gaseous LaBr2⁻, anion of: lanthanum dibromide / ωB97M-V//ωB97X-D3(BJ) / ground state multiplicity M 1
gaseous CrOCl⁺, cation of: chlorooxochromium / ωB97M-V//ωB97X-D3(BJ) (remark: a ground state's spin is unsure) / ground state multiplicity M 3
gaseous BCl2 / ωB97M-V//ωB97X-D3(BJ) / multiplicity of the most stable spin state 2
gaseous Cr(CO)5(py), py: pyridine / ωB97M-V//PBE0-D3(BJ) / electronic ground-state spin multiplicity 1
gaseous FeBr(CO)2⁺, cation of: bromodicarbonyliron / ωB97M-V//ωB97X-D3(BJ) / ground state multiplicity M 5
gaseous [V(NEtMe)4]2 / ωB97M-V//PBE0-D3(BJ) (remark: spin-contaminated; a ground state's spin is unsure) / electronic ground-state spin multiplicity 1
gaseous Hf(OH)2 / ωB97M-V//PBE0-D3(BJ) / electronic ground-state spin multiplicity 1
gaseous MoCpCl⁻, anion of: chloro(cyclopentadienyl)molybdenum / ωB97M-V//ωB97X-D3(BJ) / ground state multiplicity M 2
gaseous Fe(dmp)2, dmp: 3-dimethylaminopropyl / ωB97M-V//PBE0-D3(BJ) (remark: a ground state's spin is unsure) / electronic ground-state spin multiplicity 5
gaseous TaS⁻, anion of: tantalum monosulfide / ωB97M-V//ωB97X-D3(BJ) (remark: spin-contaminated) / ground state multiplicity M 3
gaseous IrH2Cl2⁻, anion of: dichlorodihydridoiridium / ωB97M-V//ωB97X-D3(BJ) / ground state multiplicity M 1
gaseous Ru(allyl)Cl(CO)2, name: (allyl)dicarbonylchlororuthenium / ωB97M-V//ωB97X-D3(BJ) / ground state multiplicity M 1
gaseous AsH(vinyl)⁺, cation of: hydrido(vinyl)arsenic / ωB97M-V//ωB97X-D3(BJ) / ground state multiplicity M 1
gaseous CI⁻, anion of: iodomethylidyne radical / ωB97M-V//ωB97X-D3(BJ) / ground state multiplicity M 3
gaseous ScH⁻, anion of: scandium monohydride / ωB97M-V//ωB97X-D3(BJ) / ground state multiplicity M 2
gaseous Si(OH)⁻, anion of: hydroxosilicon / ωB97M-V//ωB97X-D3(BJ) / ground state multiplicity M 3